- rhombohedral Hg1 S1 Se1 Zn1 (01$\bar{1}$5) [R3m]: r2SCAN+rVV10 (remark: may be polar) specific surface energy 0.55 J m-2
- monoclinic Cl1 F2 Sc1 (100) [C2/m]: HSE06, as a correction to r2SCAN+rVV10 IP_HSE06 9.17 eV, depth of the HSE06 conduction band edge below the vacuum level at the most stable surface 3.41 eV